First-principles data

Compound	Symmetry	System	Theory	Remark	Substitutional energy [eV]
HfPtNiZn	I-4m2	Zr substituting for Hf, 1 in 8	GGA-PBEsol	-	0.10
AlCOY	#166	nitrogen incorporated on the carbon sublattice (NC), 1/8 substitution	r2SCAN+D3(BJ)	doubtful	-1.86
AsCuOTh	#129	yttrium incorporated on the thorium sublattice (YTh), 1/8 substitution	r²SCAN	-	0.37
Al₃GaN₆Sc₂	#99	calcium incorporated on the scandium sublattice (CaSc) (site 1 of 2), 1/8 substitution	r²SCAN	-	4.49
Co₃Fe₆Ni₃Pt₄	#65	iridium incorporated on the cobalt sublattice (IrCo) (next to 8 Fe and 4 Pt), 1/6 substitution	SevenNet-l3i5 (machine-learned potential)	-	0.17
CoLa₈Rh₅	#82	palladium incorporated on the rhodium sublattice (PdRh) (site 1 of 2), 1/10 substitution	BLYP	doubtful: it includes the strain energy of another functional's geometry	-0.13
Au₄Ga₃Sb₃	#156	indium incorporated on the gold sublattice (InAu) (site 3 of 4), 1/12 substitution	r2SCAN+SOC	doubtful: it includes the strain energy of another functional's geometry	0.79
CMoN₄Nb₄	#156	tantalum incorporated on the niobium sublattice (TaNb) (site 2 of 4), 1/16 substitution	TM	doubtful: it includes the strain energy of another functional's geometry	0.04
JBW zeolite O₂Si	-	nitrogen incorporated on the oxygen sublattice (NO) (site 2 of 4), 1/24 substitution	r2SCAN+D4	-	5.32
Co₃O₆Y	#12	manganese incorporated on the cobalt sublattice (MnCo) (site 1 of 2), 1/9 substitution	HSE	doubtful: it includes the strain energy of another functional's geometry	-0.73
Sr4Hf3ZrO12	P-1	N substituting for O (site 6 of 6), 1 in 24	r2SCAN+D3(BJ)	doubtful: it includes the strain energy of another functional's geometry	5.61
Cs3CdCl5	I4/mcm	Ga substituting for Cd, 1 in 4	HSE	doubtful: it includes the strain energy of another functional's geometry	1.39
Cd₂SeTe	#8	indium incorporated on the cadmium sublattice (InCd) (site 3 of 4), 1/16 substitution	PET-OMat-S (machine-learned potential)	-	0.44
C₂GaNb₃	#194	zinc incorporated on the gallium sublattice (ZnGa), 1/8 substitution	r²SCAN	-	0.57
Ca₅Se₆Sr	#12	chlorine incorporated on the selenium sublattice (ClSe) (site 1 of 2), 1/18 substitution	r2SCAN+rVV10	doubtful	0.54
Co₃Si	#194	titanium incorporated on the silicon sublattice (TiSi), 1/6 substitution	r²SCAN	-	0.45
inverse perovskite OSnSr₃	-	germanium incorporated on the tin sublattice (GeSn), 1/7 substitution	r2SCAN+rVV10	-	0.63
α-MoNiO₄	-	platinum incorporated on the nickel sublattice (PtNi) (site 2 of 2), 1/4 substitution	GGA-PBEsol	-	2.54
C40 CrSi₂	-	cadmium incorporated on the silicon sublattice (CdSi), 1/18 substitution	OFR2	doubtful: it includes the strain energy of another functional's geometry	2.94
Sr2TeH2	I4/mmm	Se substituting for Te, 1 in 9	r²SCAN	-	-0.33
beta-BiI	-	chlorine incorporated on the iodine sublattice (ClI) (site 2 of 2), 1/12 substitution	rev-vdW-DF2	-	-0.34
Cl₂INa	#166	tellurium incorporated on the iodine sublattice (TeI), 1/7 substitution	PBEsol+D3(BJ)	-	1.50
AgLa₅Sn₂	#139	zinc incorporated on the silver sublattice (ZnAg), 1/4 substitution	MACE-MPA-0 (machine-learned potential)	-	-0.04
AlGa₄N₃P₂	#5	zinc incorporated on the gallium sublattice (ZnGa) (4-fold site), 1/12 substitution	r²SCAN	-	1.41